1. MgAg6 in R-3m: r²SCAN ρλ along the worst axis 10.0 ×10⁻¹⁶ Ω m²
2. TiAg2 in P6/mmm: r²SCAN ρλ along the worst axis 12.2 ×10⁻¹⁶ Ω m²
3. CuTa4Se8 in P63/mmc: r²SCAN ρλ along the worst axis 181 ×10⁻¹⁶ Ω m²
4. Fe3CoAl4 in P4/mmm: r²SCAN ρλ along the worst axis 37.1 ×10⁻¹⁶ Ω m²
5. Gd2Ru3Ge5 in Ibam: r²SCAN ρλ along the worst axis 207 ×10⁻¹⁶ Ω m²
6. Ag7In4Ga in C2/m: r²SCAN ρλ along the worst axis 22.2 ×10⁻¹⁶ Ω m²
7. Hf5NiSn3 in P63/mcm: r²SCAN ρλ along the worst axis 28.3 ×10⁻¹⁶ Ω m²
8. CeCoSi2 in Cmcm: r²SCAN ρλ along the worst axis 55.1 ×10⁻¹⁶ Ω m²
9. RhIn3 in P42/mnm: r²SCAN ρλ along the worst axis 47.4 ×10⁻¹⁶ Ω m²
10. Sr2PtGe2 in C2/m: r²SCAN ρλ along the worst axis 59.1 ×10⁻¹⁶ Ω m²
11. LaCu6Ga4 in P-6m2: r²SCAN ρλ along the worst axis 16.8 ×10⁻¹⁶ Ω m²
12. NiAu3 in P4/mmm: r²SCAN ρλ along the worst axis 41.1 ×10⁻¹⁶ Ω m²
13. Zr4Nb2Ga3C3 in C2/c: r²SCAN ρλ along the worst axis 38.6 ×10⁻¹⁶ Ω m²
14. Ir11Zn6B6 in Pmmm: r²SCAN ρλ along the worst axis 39.8 ×10⁻¹⁶ Ω m²
15. Ni5Pd2Pt5 in C2/m: r²SCAN ρλ along the worst axis 9.89 ×10⁻¹⁶ Ω m², spin polarization of the current 31 %
16. Ta2WSeS5 in Cm: r²SCAN+rVV10 ρλ along the worst axis 796 ×10⁻¹⁶ Ω m²